Calculated properties

With vdW-DF, we obtain for monoclinic Ta₃HfMn₂Sb₂ (space group Pm, no. 6) a theoretical band gap of 0.0 eV. With PET-OMat-S (machine-learned potential), we obtain for Bi substituting for Mg (site 2 of 2) in Mg2GeSiO6 (space group R3) (1 in 8) a substitution energy of 6.8 eV. With PBE, we obtain for tetragonal Ti₂Rh₅Cu₂Al₅ (space group P4mm, no. 99) (remark: doubtful: it includes the strain energy of another functional's geometry) a ΔH_f of -0.7 eV/atom. Calculations on Li2CuMoWO8 (space group P1) with PW91 yield a magnetic moment of 0.1 μB per atom. Calculations on a (100)-oriented tetragonal ZrO₂ surface (9.0 Å film) with HSE06@PBE yield a VBM depth below vacuum of 6.3 eV. Calculations on Sn substituting for V (site 3 of 3) in Bi3V3N8 (space group Pm) (1 in 6) with r²SCAN yield a substitution energy of 4.3 eV. Calculations on a two-dimensional structure of monoclinic ordered W₀.₅Mo₀.₅Te₂ (space group Cm, no. 8) (3 layers) with HSEsol yield a theoretical band gap of 1.3 eV. Calculations on orthorhombic Rb₂CaSnCl₅Br (space group Amm2, no. 38) with LDA yield an orientationally averaged effective hole mass (harmonic average) of 0.481 m_e and a highest Γ-point phonon frequency of the simulation cell of 287.1 cm-1.